wolframite-type NbO4Sc (P2/c) by HSE06 -> unit-cell edge length a 4.807 Å, b-axis length 5.678 Å, unit-cell edge length c 5.082 Å, lattice parameter β (conventional cell) 91.17 °
ScGeTaO6 (P42nm), (100) surface, 9.3 Å film by r2SCAN -> conduction band minimum below the vacuum level 4.9 eV
Cd6S5Se (C2), neutral S-site vacancy (V_S) (site 2 of 3), supercell of 36 atoms by r2SCAN -> avg. 1NN radial relaxation around the defect (+ outward, − inward) -0.283 Å, maximum host-atom displacement 0.590 Å
RbCrSe2 (P-3m1), (11-20) surface, 7.6 Å film by mBEEF -> magnetic moment per atom 0.8 Bohr magnetons per atom
GeRu4Si2Ti (Pmmm) by r2SCAN -> ρ 9.141 g/cm³, mean nearest-neighbour (NN) spacing 2.564 Å, unit-cell edge length a 2.999 Å, b-axis length 4.184 Å, unit-cell edge length c 8.409 Å, Si–neighbour distance averaged over the 8 closest atoms 2.579 Å
Nb2Fe (I4/mcm), (100) surface, 6.0 Å film by HSE06 -> electron work function 4.1 eV
AgMnPd14 (P4/mmm), neutral O interstitial defect (O_i), supercell size: 32 atoms, reference: pure elements by r2SCAN -> ΔEf 0.7 eV
SSb3Sc5 (P-31m), P incorporated on the S sublattice (P_S), 1-in-6 replacement by PBEsol -> ΔE_sub 1.2 eV
Al2NSc6 (Fm-3m) by PBEsol -> E_form -0.7 eV atom⁻¹
1T-VSe2 (P-3m1), Zr substituting for V, 1 in 9 by PBEsol+DMFT (remark: not the ground state) -> largest long-lived d-shell local moment in the paramagnetic state 0.653 μB, largest unscreened (instantaneous) d-shell local moment 1.972 μB
ε-Al8Fe5, Sn incorporated on the Fe sublattice (Sn_Fe) (12-fold site), 1-in-10 replacement by PBEsol+DMFT -> largest long-lived d-shell local moment in the paramagnetic state 1.278 μB, largest unscreened (instantaneous) d-shell local moment 1.994 μB
As3Ga3Y10 (P-62m), neutral antisite Ga on the Y sublattice (Ga_Y) (8-fold site), supercell of 32 atoms by HSE06 -> DOS within ~0.4 eV of EF 0.431 states/eV per atom
(010)-oriented Mo4Nb surface (Fmmm), t_film = 9.0 Å by N12 -> DOS within ~0.2 eV of EF 0.905 states/eV per atom
Nb3Se2, neutral Se vacancy in a sheet, 45-atom cell by r2SCAN -> thickness d from the bottommost to the topmost atom 5.649 Å, avg. 1NN radial relaxation around the defect (+ outward, − inward) 0.024 Å, maximum host-atom displacement 0.098 Å
(100)-oriented Ag2CdGeS4 surface (I-42m), t_film = 8.4 Å by PBEsol -> surface energy per unit area 0.7 J/m^2
(010)-oriented Al3AsInSb3 surface (Cm), t_film = 10.8 Å by PBEsol -> conduction band minimum below the vacuum level 4.4 eV
(110)-oriented Ge2Pt surface (Pnnm), t_film = 4.2 Å by r²SCAN+SOC -> DOS within ~0.4 eV of EF 0.703 states/eV per atom
(010)-oriented Sc3SeTe surface (P21/m), t_film = 5.8 Å by PBEsol (remark: doubtful: the cell's symmetry or starting geometry may have kept it from a lower structure) -> surface energy per unit area 1.1 J/m^2
Ca2GePt2 (Fdd2), neutral Ge-site vacancy (V_Ge), supercell size: 30 atoms, reference: pure elements by PET-OMAD-S (machine-learned potential) -> ΔEf 2.3 eV
Co6Ir (P-6m2) by PBEsol -> DOS within ~0.4 eV of EF 1.095 states/eV per atom, spin polarisation of the electronic states near the Fermi level -26.68 %, maximum local spin moment 1.675 μB
anti-ReO3 Cu3N, Ti incorporated on the Cu sublattice (Ti_Cu), 1-in-24 replacement by PET-OMat-S (machine-learned potential) -> ΔE_sub -0.1 eV
(110)-oriented Ga5SnTi4 surface (P4/m), t_film = 13.4 Å by r2SCAN -> mean nearest-neighbour (NN) spacing 2.672 Å, film thickness t from the outermost nuclear positions 12.30 Å, min. internuclear distance 2.620 Å
Ag12Au3In (P4/mmm), neutral antisite In on the Ag sublattice (In_Ag) (site 4 of 5), supercell size: 32 atoms, reference: pure elements by PET-MAD-S 1.6 (machine-learned potential) -> ΔEf -0.2 eV
Nb2TaTiZn12 (I4/mmm) by SevenNet-0 (machine-learned potential) -> aggregate shear-wave velocity VS 1.935 km s⁻¹, Debye temperature from elastic constants 262.3 K
Ti5Mn4Cu (P4/mmm), (110) surface, 6.3 Å film by PBEsol (remark: doubtful) -> magnetic moment per atom 0.4 Bohr magnetons per atom
BaGe2Mg2, slab model of the (100) surface, ca. 9 Å thick, outermost magnesium exchanged for zinc by vdW-DF3-opt2 -> electron work function 3.7 eV
BiS4ScTl2 (P2/m), P incorporated on the S sublattice (P_S) (6-fold site), 1-in-16 replacement by PBEsol -> ΔE_sub 1.9 eV
(101)-oriented Te4Ti5 surface (I4/m), t_film = 6.9 Å by vdW-DF3-opt1 -> electron work function 3.9 eV
As2O3 (C2), ultrathin sheet, 1L by r²SCAN+D3(BJ) -> valence band maximum below the vacuum level 6.3 eV
Sb5Se8 (F-43m) by HSE06 -> DOS within ~0.4 eV of EF 0.189 states/eV per atom
Ge6Hf2Ta (C222), neutral Ge-site vacancy (V_Ge) (next to 5 Ge, 4 Hf and 1 Ta), supercell of 36 atoms by HSE06 -> DOS within ~0.4 eV of EF 0.306 states/eV per atom
(010)-oriented S2Y surface (C2/m), t_film = 6.4 Å by PBEsol -> conduction band minimum below the vacuum level 3.1 eV